Simulation summary

We ran TPSS on Ti2TaVGe2Si6 [C2, no. 5] (remark: doubtful: it includes the strain energy of another functional's geometry) and found that its mixing energy relative to TiVGeSi3 and TiTaGeSi3 in the C2 structure is 0.900 meV per atom.